Task: estimate the r2SCAN+rVV10 result for Rb2SrSn2Te4 (C2/m).
Answer: average QTAIM charge of Rb 0.79 e, average QTAIM charge of Sr 1.47 e, average QTAIM charge of Sn 0.51 e and average QTAIM charge of Te -1.01 e

Task: estimate the r2SCAN meta-GGA result for hexagonal LaRh4Cu (P-6m2).
Answer: real part of the dielectric function at 633 nm -9.2 and dielectric loss factor ε″ at 633 nm wavelength 28

Q: What does r2SCAN meta-GGA give for monoclinic Ti2Nb2Mo3 (C2/m)?
A: The Vzz(Ti) is -1.22 ×10²¹ V/m², the asymmetry parameter η of the Ti EFG tensor is 0.17, the absolute value of eQV_zz/h at the titanium nucleus is 7.29 MHz, the highest ν_NQR(Ti) is 1.56 MHz, the Vzz(Nb) is -1.50 ×10²¹ V/m² and the asymmetry parameter η of the Nb EFG tensor is 0.39.

Task: estimate the r2SCAN+SOC result for CaZnSiO4 (Cmcm).
Answer: VB spin splitting 0.00 meV, spin-splitting coefficient αVB 0.00 eV Å, conduction-band spin splitting 0.00 meV and spin-splitting parameter α of the conduction band 0.00 eV Å

Q: What does r2SCAN meta-GGA give for rhombohedral GdScO3 (R-3)?
A: The absolute value of eQV_zz/h at the scandium nucleus is 8.30 MHz, the highest ν_NQR(Sc) is 1.78 MHz, the Vzz(O) is 0.84 ×10²¹ V/m², the asymmetry parameter η of the O EFG tensor is 0.98, the absolute value of eQV_zz/h at the oxygen nucleus is 0.519 MHz and the highest ν_NQR(O) is 0.138 MHz.

Task: estimate the r2SCAN meta-GGA result for Pu2ONBr (C2/m).
Answer: computed band gap 0.1 eV

Task: estimate the r2SCAN meta-GGA result for LuRu2 (P63/mmc).
Answer: intraband plasma frequency 3.88 eV, root-mean-square Fermi velocity 3.12 ×10⁵ m/s, product of resistivity and mean free path 11.2 ×10⁻¹⁶ Ω m², smallest intraband plasma frequency 3.50 eV, ωp,max 4.55 eV and resistivity–mean free path product along the best axis 7.64 ×10⁻¹⁶ Ω m²

Task: estimate the r2SCAN+rVV10 shifted to the HSE06 gap result for tetragonal Rb4AuBrCl2 (I4/mmm).
Answer: refractive index extrapolated to infinite wavelength 1.72, high-frequency dielectric constant ε∞ 2.97, RI at 589 nm 1.78, birefringence Δn at long wavelengths 0.010, birefringence (λ = 589 nm) 0.016 and V-number 18

Q: What does r2SCAN meta-GGA give for tetragonal La3GdO4Br4 (P4mm)?
A: The energy above the hull (EAH) is 13 meV per atom, the cohesive energy Ec is 5.96 eV per atom and the theoretical density is 6.03 g/cm³.

Q: What does r2SCAN meta-GGA give for tetragonal ErPS4 (I41/acd)?
A: The closest P–S contact distance is 2.03 Å and the closest Er–S contact distance is 2.79 Å.

Q: What does r2SCAN meta-GGA give for orthorhombic La3BS6 (Cmc21)?
A: The closest B–S contact distance is 1.95 Å and the closest La–S contact distance is 2.77 Å.

Q: What does r2SCAN meta-GGA give for C9H10N4S2 (P-1)?
A: The r2SCAN Eg w/o SOC is 3.39 eV.